{"formula": "AlNiW2", "sg": "Pmm2, #25", "xc": "r2SCAN+rVV10", "mean density of states in a window of roughly ±0.2 eV centred on EF [states/eV per atom]": 0.851, "average vF [10⁵ m/s]": 2.707}
{"formula": "Ga3AlBi3As", "sg": "Pm", "xc": "rVV10", "mean density of states in a window of roughly ±0.2 eV centred on EF [states/eV per atom]": 0.097}
{"formula": "CrNZr", "sg": "P4/nmm, #129", "xc": "OFR2", "mean density of states in a window of roughly ±0.2 eV centred on EF [states/eV per atom]": 0.561}
{"formula": "CaMnRhP2", "sg": "I-4m2", "case": "+1% uniaxial strain along [100]", "xc": "r²SCAN", "mean density of states in a window of roughly ±0.2 eV centred on EF [states/eV per atom]": 0.369, "strain energy per atom [meV/atom]": 1.140, "σ_uniaxial (tensile > 0) [GPa]": 2.386}